When the Ni/InP(100) interface is calculated with r²SCAN with HSE06 band edges (remark: this method failed a lab check: a barrier's change between two contacts on one III–V crystal; this method failed a lab check: a barrier's change between two nitrides or other such compounds on Si or Ge), the Schottky barrier to the conduction band is 0.309 eV and the Schottky barrier to the valence band is 1.03 eV. Experiment gives Ni on InP a Schottky barrier for electrons of 0.32 eV (300 K, n-type; average where reported values spread) and a Schottky barrier for holes of 0.9 eV ((100) face, 300 K, p-type, chemically etched surface, I-V). When Pbcn Mo2C(101)/R-3m KHoS2(0001) is calculated with r²SCAN+rVV10 with HSE06 band edges (remark: this method failed a lab check: a barrier's change between two metals on one substrate; 4f levels left out), the Schottky barrier to the conduction band is 1.18 eV and the Schottky barrier to the valence band is 2.00 eV. We ran r²SCAN+rVV10 with HSE06 band edges on Pm-3m BaMoO3(100)/P63/mmc BaAgP(10-10) (remark: this method failed a lab check: a barrier's change between two metals on one substrate) and found that its Schottky barrier to the conduction band is 0.360 eV and its Schottky barrier to the valence band is 0.375 eV. We ran r²SCAN+rVV10 with HSE06 band edges on Im-3m Na(110)/P42/mnm GeO2(110) (remark: this method failed a lab check: a barrier's change between two metals on one substrate) and found that its Schottky barrier to the conduction band is 1.29 eV and its Schottky barrier to the valence band is 2.46 eV. We ran r²SCAN+rVV10 with HSE06 band edges on Pm-3m Cu3Au(100)/Fm-3m LuN(100) (remark: this method failed a lab check: a barrier's change between two metals on one substrate) and found that its Schottky barrier to the conduction band is 0.0660 eV and its Schottky barrier to the valence band is 0.998 eV. When P-6m2 MoC(10-11)/R-3m Ca2PI(0001) is calculated with r²SCAN+rVV10 with HSE06 band edges (remark: this method failed a lab check: a barrier's change between two metals on one substrate), the Schottky barrier to the conduction band is 0.615 eV and the Schottky barrier to the valence band is 1.71 eV. When La0.7Zr0.3ON0.43 on 4H-SiC is calculated with r²SCAN with hybrid band edges (remark: a learned potential made the glass; this method failed a lab check: barrier for electrons), the conduction band offset (CBO, La0.7Zr0.3ON0.43 relative to 4H-SiC) is 0.125 eV. We ran r²SCAN+rVV10 with HSE06 band edges on P6/mmm YSi2(10-10)/Fddd Ag2SO4(011) (remark: this method failed a lab check: a barrier's change between two metals on one substrate) and found that its Schottky barrier to the conduction band is 1.48 eV and its Schottky barrier to the valence band is 1.68 eV. When Pm-3m ScPt3(100) on P4/nmm PrOCl(001) is calculated with r²SCAN+rVV10 with HSE06 band edges (remark: this method failed a lab check: a barrier's change between two metals on one substrate; 4f levels left out), the Schottky barrier to the conduction band is 2.38 eV and the Schottky barrier to the valence band is 3.52 eV. When Im-3m Ta(100)/Pnma BeAl2O4(100) is calculated with r²SCAN+rVV10 with HSE06 band edges (remark: this method failed a lab check: a barrier's change between two metals on one substrate), the Schottky barrier to the conduction band is 3.78 eV and the Schottky barrier to the valence band is 4.63 eV. When Pm-3m BaMoO3(110)/P-4m2 Ga2AsP(100) [zincblende (110)] is calculated with r²SCAN+rVV10 with HSE06 band edges (remark: this method failed a lab check: a barrier's change between two metals on one substrate), the Schottky barrier to the conduction band is 1.11 eV and the Schottky barrier to the valence band is 0.652 eV. We ran r²SCAN+rVV10 with HSE06 band edges on P6/mmm LaCu2(10-11)/F-43m BAs(110) (remark: this method failed a lab check: a barrier's change between two metals on one substrate) and found that its Schottky barrier to the conduction band is 1.37 eV and its Schottky barrier to the valence band is 0.384 eV. When Pbcn Mo2C(101)/R-3m GaGeTe(0001) is calculated with r²SCAN+rVV10 with HSE06 band edges (remark: this method failed a lab check: a barrier's change between two metals on one substrate), the Schottky barrier to the conduction band is 0.653 eV and the Schottky barrier to the valence band is 0.151 eV. We ran r²SCAN+rVV10 with HSE06 band edges on the ML WSe2/Pd(110) interface (remark: this method failed a lab check: a barrier's change between two contacts, against spectra) and found that its Schottky barrier to the conduction band is 1.06 eV and its Schottky barrier to the valence band is 0.687 eV. We ran r²SCAN+rVV10 with HSE06 band edges on monolayer GeS on Al(100) (remark: this method failed a lab check: a barrier's change between two contacts, against spectra) and found that its Schottky barrier to the conduction band is 0.880 eV and its Schottky barrier to the valence band is 1.52 eV. When Im-3m Ta(100)/P63/mmc BaAgP(10-10) is calculated with r²SCAN+rVV10 with HSE06 band edges (remark: this method failed a lab check: a barrier's change between two metals on one substrate), the Schottky barrier to the conduction band is 0.685 eV and the Schottky barrier to the valence band is 0.0503 eV. When I4/mmm In(001)/P21/c Ag2SiS3(001) is calculated with r²SCAN+rVV10 with HSE06 band edges (remark: this method failed a lab check: a barrier's change between two metals on one substrate), the Schottky barrier to the conduction band is 1.10 eV and the Schottky barrier to the valence band is 1.41 eV. When the WGe2/AlAs(110) interface is calculated with r²SCAN with HSE06 band edges (remark: this method failed a lab check: a barrier's change between two contacts on one III–V crystal; this method failed a lab check: a barrier's change between two nitrides or other such compounds on Si or Ge), the Schottky barrier to the conduction band is 0.962 eV and the Schottky barrier to the valence band is 1.03 eV. When the Pd/GaP(100) interface is calculated with r²SCAN with HSE06 band edges (remark: this method failed a lab check: a barrier's change between two contacts on one III–V crystal; this method failed a lab check: a barrier's change between two nitrides or other such compounds on Si or Ge), the Schottky barrier to the conduction band is 1.33 eV and the Schottky barrier to the valence band is 0.906 eV. Measurements on Pd on GaP find a Schottky barrier for electrons of 1.33 eV (single crystal, (100) face, 3.8e+17 carriers per cm³, 300 K, 20-45 A Pd interlayer under Au, chemically deposited, photoelectric threshold). We ran r²SCAN+rVV10 with HSE06 band edges on the Ti(0001)–orthorhombic perovskite-structured SrHfO3(001) interface and found that its Schottky barrier to the conduction band is 0.966 eV. We ran r²SCAN+rVV10 with HSE06 band edges on V(110) on Sr-ended SrHfO3(101) (orthorhombic perovskite structure) and found that its Schottky barrier to the conduction band is 1.38 eV. We ran r²SCAN+rVV10 with HSE06 band edges on P63/mmc Dy(10-10)/P-4m2 Si3Ge(110) [diamond structure (100)] (remark: this method failed a lab check: a barrier's change between two metals on one substrate; 4f levels left out) and found that its Schottky barrier to the conduction band is 0.445 eV and its Schottky barrier to the valence band is 0.380 eV. When the Ta(110)–rock salt-structured MgO(001) interface is calculated with r²SCAN+rVV10 with HSE06 band edges, the Schottky barrier to the conduction band is 2.74 eV. We ran r²SCAN with HSE06 band edges on the Ni2Si/Cd2SeTe(110) interface (remark: this method failed a lab check: a barrier's change between two contacts on one III–V crystal; this method failed a lab check: a barrier's change between two nitrides or other such compounds on Si or Ge) and found that its Schottky barrier to the conduction band is -0.151 eV and its Schottky barrier to the valence band is 1.25 eV.